- TiSnF6 (space group Fm-3m): r2SCAN magnetic moment 0.00 μB per atom
- CuAlGe2N4 (space group Pc): r2SCAN magnetic moment 0.00 μB per atom
- Sc3TaO7 (space group C2221): r2SCAN magnetic moment 0.00 μB per atom
- ScGe (space group Cmcm): r2SCAN magnetic moment 0.00 μB per atom
- In31TcO31N (space group Cm): r2SCAN (remark: the magnetic order is undecided) magnetic moment 0.05 μB per atom
- Ca2RuCl6 (space group C2/m): r2SCAN magnetic moment 0.00 μB per atom
- LaCu2AlSe4 (space group P3121): r2SCAN magnetic moment 0.00 μB per atom
- Ir32ZnAl31 (space group Im-3m): r2SCAN magnetic moment 0.00 μB per atom
- Li2CaBeAl2N4 (space group Pc): HSEsol magnetic moment 0.00 μB per atom
- Y3SbO6 (space group I213): HSE06 magnetic moment 0.00 μB per atom
- La7Cu8GaO16 (space group C2/m): r2SCANh magnetic moment 0.00 μB per atom
- InTe (space group Fm-3m): r2SCAN+rVV10 magnetic moment 0.00 μB per atom